First-principles data

orthorhombic Nb6TaMo (Cmcm, #63) was studied in PBEsol, where its density of states within about 0.4 eV of the Fermi energy equals 1.223 states/eV per atom and its enthalpy of mixing ΔH_mix from the I4/mmm end members Nb3Mo and Nb3Ta equals 1.711 meV per atom.
ScPd5Te (P4/mmm) was studied in HSE06, where its density of states within about 0.4 eV of the Fermi energy equals 0.274 states/eV per atom.